actinium iron aluminum oxide (Ac3FeAl2O9) (C2/m, no. 12), (2 0 -1) facet by r2SCAN+U → valence band maximum below the vacuum level 4.8 eV